Calculated properties

crystal; space group; functional; result
La3Ta2N5S2; I4/mmm; r2SCAN; "density of states effective mass for electrons 0.61 mₑ; Nc at room temperature 1.2e+19 cm^-3; energy of the next conduction band above the lowest one 0.18 eV; mh* 1.1 mₑ; valence-band density-of-states effective mass 2.6 mₑ; effective density of states in the valence band at room temperature 1.1e+20 cm^-3"
Li2UI6; P-31c; r²SCAN+rVV10; "density of states effective mass for electrons 14 mₑ; Nc at room temperature 1.3e+21 cm^-3; CB1–CB2 separation within the CBM spin channel 0.00 eV; mh* 17 mₑ; valence-band density-of-states effective mass 8.9 mₑ; effective density of states in the valence band at room temperature 6.7e+20 cm^-3"
Mn2HfTe4; C2/m; r²SCAN+rVV10; "density of states effective mass for electrons 0.70 mₑ; Nc at room temperature 1.5e+19 cm^-3; CB1–CB2 separation within the CBM spin channel 0.88 eV; mh* 0.44 mₑ; valence-band density-of-states effective mass 2.4 mₑ; effective density of states in the valence band at room temperature 9.2e+19 cm^-3"
C18H32N8O6PtS4; P-1; r²SCAN+rVV10; "density of states effective mass for electrons 17 mₑ; Nc at room temperature 1.7e+21 cm^-3; energy of the next conduction band above the lowest one 0.23 eV; mh* 22 mₑ; valence-band density-of-states effective mass 14 mₑ; effective density of states in the valence band at room temperature 1.4e+21 cm^-3"
Ca3AlN3; Cmcm; r2SCAN; "density of states effective mass for electrons 0.26 mₑ; Nc at room temperature 3.3e+18 cm^-3; energy of the next conduction band above the lowest one 1.28 eV; mh* 1.1 mₑ; valence-band density-of-states effective mass 1.4 mₑ; effective density of states in the valence band at room temperature 4e+19 cm^-3"
CeAs2O6F2; P-3m1; r²SCAN+rVV10; "density of states effective mass for electrons 41 mₑ; Nc at room temperature 6.7e+21 cm^-3; energy of the next conduction band above the lowest one 0.08 eV; mh* 2.9 mₑ; valence-band density-of-states effective mass 2.8 mₑ; effective density of states in the valence band at room temperature 1.2e+20 cm^-3"
Cs2Ag2PuTe4; C2/m; r²SCAN+rVV10; "density of states effective mass for electrons 5.4 mₑ; Nc at room temperature 3.2e+20 cm^-3; CB1–CB2 separation within the CBM spin channel 0.00 eV; mh* 1.3 mₑ; valence-band density-of-states effective mass 2.8 mₑ; effective density of states in the valence band at room temperature 1.2e+20 cm^-3"
Pb7V4O8F18; P21/c; r2SCAN; "density of states effective mass for electrons 8.4 mₑ; Nc at room temperature 6.1e+20 cm^-3; energy of the next conduction band above the lowest one 0.00 eV; mh* 5.2 mₑ; valence-band density-of-states effective mass 9.1 mₑ; effective density of states in the valence band at room temperature 6.9e+20 cm^-3"